Computed values

Co2 cluster adsorbed on monolayer MoSe2, lowest-energy flat-lying configuration by r2SCAN+rVV10 (remark: an atom lies within the surface; the flat form isn't level) → minimum intra-cluster Co-Co bond length 2.48 angstrom, d_min(Mo_surf) 2.18 angstrom, total Bader charge of the cluster 0.45 e, sum of the Hirshfeld spin moments of the cluster atoms 2.0 μ_B, adhesion energy from a single-point free-cluster reference at the supported geometry (positive if bound) 2.86 eV
Co_3 supported on the 0.25 ML (2×2) phase of hcp-bound O on Ru(0001), lowest-energy flat-lying configuration by r2SCAN+rVV10 (remark: the program warned about an electronic state; the slab's magnetism may be an artefact) → minimum intra-cluster Co-Co bond length 2.34 angstrom, d_min(O_surf) 1.95 angstrom, total Bader charge of the cluster 1.13 e, sum of the Hirshfeld spin moments of the cluster atoms 6.1 μ_B, adhesion energy from a single-point free-cluster reference at the supported geometry (positive if bound) 7.69 eV
supported Co_5 cluster on bare TiN(100), lowest-energy flat-lying configuration by r2SCAN+rVV10 → minimum intra-cluster Co-Co bond length 2.32 angstrom, d_min(N_surf) 1.85 angstrom, total Bader charge of the cluster -0.02 e, sum of the Hirshfeld spin moments of the cluster atoms 9.2 μ_B, adhesion energy from a single-point free-cluster reference at the supported geometry (positive if bound) 8.13 eV
a 5-atom Co cluster on bare monoclinic HfO2(-111), lowest heaped or upright form by r2SCAN+rVV10 → minimum intra-cluster Co-Co bond length 2.19 angstrom, d_min(O_surf) 1.93 angstrom, total Bader charge of the cluster 0.50 e, sum of the Hirshfeld spin moments of the cluster atoms 10.8 μ_B, adhesion energy from a single-point free-cluster reference at the supported geometry (positive if bound) 6.35 eV